Calculations on an In atom (bonded to 6 O at 2.07 to 2.46 Å; 6.8 Å into the amorphous In3GaZn2O8 from the interface) in a stack of amorphous In3GaZn2O8 with an amorphous Al2O3 overlayer with HSE06 hybrid DFT (remark: one small model of the interface) yield an intrinsic-atomic-orbital (IAO) charge of In (ground state) of 1.20 e. With HSE06 hybrid DFT, we obtain for an In atom (bonded to 6 O at 2.07 to 2.29 Å; 2.6 Å into the amorphous InGaZnO4 from the interface) in a stack of amorphous SiO2 on amorphous InGaZnO4 (model 2) (remark: one small model of the interface) an intrinsic-atomic-orbital (IAO) charge of In (ground state) of 1.23 e. Calculations on an In atom (bonded to 6 O at 2.07 to 2.36 Å; 2.8 Å from the defect's centre; 0.5 Å into the amorphous Al2O3 from the interface) at an O vacancy with added N (charge +3; spin moment 2 μB; 2.2 Å into the amorphous Al2O3 from the interface) in a stack of amorphous Al2O3 on amorphous InGaZnO4 with HSE06 hybrid DFT (remark: one small model of the interface; includes a wider rearrangement of the stack; atoms move off their sites) yield an intrinsic-atomic-orbital (IAO) charge of In (ground state) of 1.31 e. With HSE06 hybrid DFT, we obtain for an In atom (bonded to 4 O at 2.09 to 2.36 Å and 1 In at 2.99 Å; 1.9 Å from the defect's centre; 3.5 Å into the amorphous InGa3Zn2O8 from the interface) at an O vacancy (charge 0; 4.1 Å into the amorphous InGa3Zn2O8 from the interface) in a stack of amorphous HfO2 on amorphous InGa3Zn2O8 (remark: one small model of the interface; includes a wider rearrangement of the stack) an intrinsic-atomic-orbital (IAO) charge of In (ground state) of 0.79 e. With HSE06 hybrid DFT, we obtain for an In atom (bonded to 6 O at 2.15 to 2.49 Å; 3.1 Å from the defect's centre; 0.7 Å into the amorphous InGaZn4O7 from the interface) at an O vacancy with added 2 F (charge 0; 0.9 Å into the amorphous Al2O3 from the interface) in a stack of amorphous InGaZn4O7 with an amorphous Al2O3 overlayer (remark: one small model of the interface) an intrinsic-atomic-orbital (IAO) charge of In (ground state) of 1.25 e. Calculations on an In atom (bonded to 4 P at 2.52 Å; 7.7 Å into the In0.5Ga0.5P from the interface) in a stack of In0.5Ga0.5P/GaAs(001) with the In0.5Ga0.5P coherently strained to the substrate with HSE06 hybrid DFT (remark: one small model of the interface; the alloy is an ordered stand-in) yield an intrinsic-atomic-orbital (IAO) charge of In (ground state) of 0.30 e. Calculations on an In atom (bonded to 5 O at 2.19 to 2.35 Å and 1 Ga at 2.96 Å; 1.9 Å from the defect's centre; 4.7 Å into the amorphous InGaZnO4 from the interface) at an O vacancy (charge 0; 6.5 Å into the amorphous InGaZnO4 from the interface) in a stack of amorphous InGaZnO4 with an amorphous HfO2 overlayer with HSE06 hybrid DFT (remark: one small model of the interface) yield an intrinsic-atomic-orbital (IAO) charge of In (ground state) of 0.93 e.